DFT results

[PET-OMAD-S (machine-learned potential)] TaTi₂Si₆ in No. 21: lowest optical phonon at the zone centre (negative if imaginary) = 109.6 cm⁻¹